AlTi2C (space group P63/mmc), Ge diffusing by the vacancy mechanism, replacing aluminum, with an aluminum-site vacancy as its partner by DFT-r2SCAN => Bader charge on Ge in the most stable configuration -1.44 e, μ(Ge) in the lowest-energy state 0 μ_B, ΔV_rel (ground state) -2.9 Å^3, shortest Ge-Ti distance in the lowest-energy state 2.81 Å, shortest Ge-Al distance in the lowest-energy state 3.07 Å
NbN (space group P-6m2), Ge diffusing by the vacancy mechanism, replacing niobium, with a niobium-site vacancy as its partner by DFT-r2SCAN => Bader charge on Ge in the most stable configuration 1.22 e, μ(Ge) in the lowest-energy state 0 μ_B, ΔV_rel (ground state) -1.7 Å^3, shortest Ge-N distance in the lowest-energy state 1.84 Å
AlN, S_N–Ge_Al complex, charge 0, atom: Ge with 3 N at 2.00 Å, 2 Al at 2.47 to 2.48 Å and 1 S at 2.49 Å, part of the defect by DFT-r2SCAN => ground-state q_Bader(Ge) 0.85 e
an extra Ge atom in amorphous sp²-bonded BN, charge +2, mean over cells' lowest sites by DFT-r2SCAN (remark: the glass is a bond-switching model) => net Bader charge of Ge 1.33 e, total spin magnetic moment 0.0 μ_B
ZrC (space group Fm-3m), Ge diffusing by the vacancy mechanism, replacing zirconium, with a zirconium-site vacancy as its partner by DFT-r2SCAN => QTAIM (Bader) net atomic charge of Ge at the saddle point 0.98 e, μ(Ge) at the transition state 0 μ_B, relaxation volume ΔV_rel at the transition state 3.8 Å^3, shortest Ge–C separation in the transition-state geometry 2.02 Å
NbC (space group Fm-3m), Ge_Nb defect by DFT-r2SCAN => Ge Bader charge 1.36 e, local magnetic moment on Ge 0 μ_B, trace of the relaxation volume tensor -0.4 Å^3, minimum Ge-C distance 2.20 Å
monoclinic ZrO2, Ge_Zr–Cl_O complex, charge -1, on the O site with 3 Zr at 2.05 to 2.16 Å, atom: Ge with 4 O at 1.92 to 2.32 Å and 1 Cl at 2.49 Å, part of the defect by DFT-r2SCAN => ground-state q_Bader(Ge) 1.43 e
Ge, V_Ge–As_Ge complex, expt. lattice, Q = -1 by DFT-r2SCAN (remark: the ground state's spin is unsure) => atoms-in-molecules (AIM) charge of one germanium atom 5.0 Å from the defect's center -0.02 e, atoms-in-molecules (AIM) charge of one germanium atom 5.8 Å from the defect's center -0.02 e
HfN (space group Fm-3m), Ge migration by the interstitial mechanism by DFT-r2SCAN => QTAIM (Bader) net atomic charge of Ge at the saddle point -0.32 e, μ(Ge) at the transition state 0 μ_B, relaxation volume ΔV_rel at the transition state 28.1 Å^3, shortest Ge–N separation in the transition-state geometry 1.87 Å, shortest Ge–Hf separation in the transition-state geometry 2.29 Å